DFT results

Compound & Space group & Theory & Remark & Result \\
\hline
Ga4In2PSb5 & No. 156 & SCAN & - & V/N 29.2 Å³/atom \\
Hf5ZrGa2N2 & Amm2 & vdW-DF3-opt1 & - & E_f -1.16 eV/atom \\
BaSnO3 & R-3 & TM & - & E_f -2.31 eV/atom \\
MgCd2ZnO4 & No. 38 & DD-PBE0 & - & calculated minimum direct band gap 2.237 eV \\
BaSrMnTeO6 & F-43m & WC & not the ground state & calculated VBM–CBM gap 0.00 eV \\
Al2SSe2 & No. 109 & r2SCAN meta-GGA & - & mean high-frequency relative permittivity 4.296; zero-frequency electronic refractive index (directional average) 2.073; optical birefringence (extraordinary minus ordinary) -0.025 \\
LaNbS4 & No. 13 & PET-MAD-S 1.6 (machine-learned potential) & without LO-TO splitting & top zone-centre optical mode 429 1/cm \\
B5N3P2 & No. 8 & TPSS & - & calculated VBM–CBM gap 0.00 eV \\